DFT results

With DFT-r2SCAN, we obtain for the Y-Pt-Ga compound Y3Pt2Ga4 in No. 12 a G of 51.9 GPa, an elastic modulus of 133 GPa, a Poisson's coefficient ν of 0.28, a mass density of 8.61 g/cm3, an incompressibility K of 96.0 GPa and a universal anisotropy index A^U of 0.20.